{"compound": "Ag₅FSe₂", "space_group": "Cm, #8", "method": "DFT-r2SCAN", "fraction of incident sunlight absorbed by an opaque specimen [%]": 66, "visible light transmission (VLT) through a 10 nm film [%]": 45, "width of the hyperbolic region [eV]": 0.00, "absorptive part ε_2 of the interband dielectric function averaged from 800 to 2500 nm": 8.3}